Simulation summary

We ran ωB97M-V//ωB97X-D3(BJ) on the gas-phase dissociative ionization e⁻ + Si(allyl)F3 → SiF3⁺ + allyl + 2 e⁻ (remark: not checked against measurements) and found that its thermodynamic threshold (T = 0 K) is 12.68 eV.